Simulation summary

VOF3 [Cc] by r2SCAN+rVV10 => mass per unit volume 3.46 g cm⁻³, energy above the lowest-energy combination of other phases 24 meV atom⁻¹, cohesive energy (E$_{coh}$) 4.95 eV per atom [measured: VOF3 (phase not stated): density = 2.459 g/cm³ (293 K, pycnometry)]
AuZr₃N₂ [P4/nmm, tetragonal] by r2SCAN meta-GGA => mean atomic volume 14.7 Å3/atom